| compound | system | theory | remark | reaction barrier measured from the adsorbed reactant [eV] |
|---|---|---|---|---|
| the reaction cyclo[CH2CH2CHCHCH]* → CpH* + H* on Mo(321) | - | RPBE//rev-vdW-DF2 | - | 0.47 |
| CH2NH2(ads) → CH2NH(ads) + H(ads) on the Ru(10-15) surface | - | r2SCAN+rVV10//rev-vdW-DF2 | the same calculation in rev-vdW-DF2 missed its lab check | 1.12 |
| CCHCHCCHC(a) → CHCCHCHC(a) + C(a) on the iridium (111) surface | - | RPBE//rev-vdW-DF2 | - | 1.31 |
| Me-amd* + SiH* formation from SiHN(C(CH3)(NCH3))(CH3)* on a (111)-oriented Rh surface | Me-amd: N,N'-dimethylacetamidinate | rev-vdW-DF2 | this method missed its lab check | 0.23 |